crystal; symmetry; theory; remark; magnetic moment [μB/atom]
Sr₂₁Nd₆O₂₆; I4/mmm; r2SCAN; 4f moments left out; 0.00
Laves phase CsBi₂; -; r²SCAN+rVV10; -; 0.00
Cu3In2CrO6; P63/mcm; r²SCAN+U; -; 0.00
KSr₃Ta₄O₁₂; Im3̄; r2SCAN; -; 0.00
ZnS2; Pa-3; r2SCAN; -; 0.00
LuV(BO₃)₂; R3̄; r2SCAN; the magnetic order is undecided; 0.20
Al₂WSiON₄; P6₃mc; r²SCAN+rVV10; -; 0.00
AuZn₂; P6̄2m; r2SCAN; -; 0.00